Simulation summary

Au$_8$Al [C2/m], neutral carbon at an interstitial site (C$_\text{i}$), 27-atom simulation cell
functional: HSE06 hybrid DFT
DOS within ~0.4 eV of E$_F$: 0.250 states/eV per atom

Ti2Ni3Cu3 [R32], neutral B interstitial, 32-atom cell
functional: HISS
DOS within ~0.4 eV of E$_F$: 0.267 states/eV per atom

Hf2S2TeSe [Imm2]
functional: DFT (PBEsol)
DOS within ~0.4 eV of E$_F$: 0.150 states/eV per atom

alpha-diplatinum silicide, lithium on the platinum site (LiPt), 1 in every 32 substituted
functional: vdW-DF3-opt1
DOS within ~0.4 eV of E$_F$: 0.307 states/eV per atom

NbMo$_3$S$_4$Se$_4$ [Pmm2]
functional: GFN1-xTB (tight binding)
remark: doubtful: it relaxed to a cell whose proportions differ from the given one's by over 8%
DOS within ~0.4 eV of E$_F$: 0.394 states/eV per atom

VCu$_5$Al$_2$ [Pmmm], neutral copper vacancy (Vac$_\text{Cu}$) (next to 4 Al, 2 Cu and 2 V), 32-atom simulation cell
functional: DFT (PBEsol)
DOS within ~0.4 eV of E$_F$: 0.443 states/eV per atom
cell spin magnetic moment: 0.000 μB
max. atomic spin moment m$_s$: 1.400 μB

TaFeAs [Pnma], Mo substituting for Ta, 1 in 8
functional: HSE06 hybrid DFT
DOS within ~0.4 eV of E$_F$: 0.284 states/eV per atom

Y$_2$SbTe [P4/mmm], germanium on the antimony site (GeSb), 1 in every 8 substituted
functional: DFT-LDA
DOS within ~0.4 eV of E$_F$: 0.326 states/eV per atom

Ba$_3$Sr$_5$Ca$_2$Zn$_2$ [Imm2]
functional: rev-vdW-DF2
DOS within ~0.4 eV of E$_F$: 1.235 states/eV per atom

lead cobalt tungstate [No. 12], Cr substituting for Co, site fraction 1/4
functional: DFT (PBEsol)
remark: not the ground state
DOS within ~0.4 eV of E$_F$: 0.241 states/eV per atom
near-E$_F$ spin polarization: -93.31 %
cell spin magnetic moment: 11 μB
max. atomic spin moment m$_s$: 2.469 μB

G-phase MnAl$_{12}$, tin on the aluminum site (SnAl), 1 in every 24 substituted
functional: r2SCAN meta-GGA
DOS within ~0.4 eV of E$_F$: 0.284 states/eV per atom

Hf$_2$TiTe$_6$ [R$\bar{3}$]
functional: HSE06+D3(BJ)
DOS within ~0.4 eV of E$_F$: 0.218 states/eV per atom

tetragonal yttrium disilicide
functional: r2SCAN meta-GGA
DOS within ~0.4 eV of E$_F$: 0.382 states/eV per atom

TaNi$_6$Zn [P$\bar{6}$m2]
functional: TM
remark: doubtful: the average over energy may be far from the value at the Fermi level itself, and can even change the other way
DOS within ~0.4 eV of E$_F$: 0.850 states/eV per atom

Pt9Pd2Sb [P4/mmm], neutral Pd vacancy, 24-atom cell
functional: BEEF-vdW
DOS within ~0.4 eV of E$_F$: 1.114 states/eV per atom

TiPtSe$_3$Te [P3m1], neutral hydrogen at an interstitial site (H$_\text{i}$), 24-atom simulation cell
functional: r²SCAN+D3(BJ)
DOS within ~0.4 eV of E$_F$: 0.460 states/eV per atom

Mg$_7$CuO$_8$ [P4/mmm], neutral magnesium-on-copper antisite defect (MgCu), 64-atom simulation cell
functional: WC
DOS within ~0.4 eV of E$_F$: 0.145 states/eV per atom

Rh$_2$Pt [Pnma]
functional: r²SCAN+SOC
DOS within ~0.4 eV of E$_F$: 1.467 states/eV per atom

BaAu$_4$In$_6$ [P$\bar{6}$m2], lead on the indium site (PbIn) (11-fold site), 1 in every 18 substituted
functional: r2SCAN meta-GGA
remark: doubtful
DOS within ~0.4 eV of E$_F$: 0.368 states/eV per atom

δ-Al3Ni2 [P-3m1], Ru substituting for Ni, 1 in 12
functional: AM05
DOS within ~0.4 eV of E$_F$: 0.332 states/eV per atom

MgCu$_6$Zn$_6$ [P6/mmm], neutral zinc vacancy (VZn) (6-fold site), 39-atom simulation cell
functional: HSE06 hybrid DFT
DOS within ~0.4 eV of E$_F$: 0.239 states/eV per atom

YbRu$_2$P$_2$ [I4/mmm], neutral phosphorus vacancy (VP), 25-atom simulation cell
functional: optB88-vdW
DOS within ~0.4 eV of E$_F$: 0.504 states/eV per atom

Nb$_3$Te [Pm$\bar{3}$n]
functional: HSE06 hybrid DFT
DOS within ~0.4 eV of E$_F$: 0.399 states/eV per atom

Sc6PdSi2 [P31m], neutral Sc vacancy (11-fold site), 27-atom cell
functional: DFT-LDA
DOS within ~0.4 eV of E$_F$: 1.193 states/eV per atom

B20 PtAl [P213], Co substituting for Al, 1 in 16
functional: HSE03
DOS within ~0.4 eV of E$_F$: 0.243 states/eV per atom
near-E$_F$ spin polarization: 10.16 %
cell spin magnetic moment: 2.36 μB
max. atomic spin moment m$_s$: 2.500 μB

Pb$_7$Sn$_2$ [P$\bar{3}$1m]
functional: HSE06 hybrid DFT
DOS within ~0.4 eV of E$_F$: 0.430 states/eV per atom

titanium monosulphide (TiS) [P$\bar{6}$m2], rhenium on the titanium site (ReTi), 1 in every 18 substituted
functional: DFT (PBEsol)
DOS within ~0.4 eV of E$_F$: 0.389 states/eV per atom

vanadium(IV) selenide (VSe$_2$) [Cmce]
functional: DFT-LDA
DOS within ~0.4 eV of E$_F$: 0.606 states/eV per atom
near-E$_F$ spin polarization: -16.87 %
max. atomic spin moment m$_s$: 0.800 μB

Nb$_2$SSe$_3$ [P$\bar{6}$m2], antimony on the niobium site (SbNb) (site 1 of 3), 1 in every 12 substituted
functional: GAM
DOS within ~0.4 eV of E$_F$: 0.684 states/eV per atom

HfRhNi4 [F-43m], Au substituting for Rh, 1 in 4
functional: DFT (PBEsol)
DOS within ~0.4 eV of E$_F$: 1.199 states/eV per atom

MgZrCu$_4$ [F$\bar{4}$3m], neutral magnesium-on-zirconium antisite defect (MgZr), 24-atom simulation cell
functional: optB88-vdW
DOS within ~0.4 eV of E$_F$: 0.474 states/eV per atom

Pt$_4$Cu$_3$Al$_3$ [P1]
functional: DFT (PBEsol)
DOS within ~0.4 eV of E$_F$: 0.404 states/eV per atom